We ran r²SCAN+U on NaV6O11 (Cmc21, orthorhombic) and found that its net magnetization is 0.50 μ_B/atom. When Ho2Si4CN6 (P21/c, monoclinic) is calculated with r2SCAN, the electric field gradient Vzz at C is 0.28 ×10²¹ V/m² and the C-site field-gradient asymmetry parameter is 0.57. When CsCuScBr6 (P1, triclinic) is calculated with r²SCAN+rVV10, the mh at 13° to [001] is 2.9 m0, the hole effective mass mh* at 6° to the [1−10] axis is 3.5 m0 and the hole effective mass mh* at 20° to the [111] axis is 6.8 m0. We ran r2SCAN on ScMn2 (Fd-3m, cubic) and found that its bulk modulus B0 is 62 GPa.